First-principles data

| formula | symmetry | system | method | remark | average volume per atom [A^3/atom] |
|---|---|---|---|---|---|
| As2Br2MnV | No. 6 | 1.5 GPa | SevenNet-0 (machine-learned potential) | doubtful: it relaxed to a cell whose proportions differ from the given one's by over 8% | 19.8 |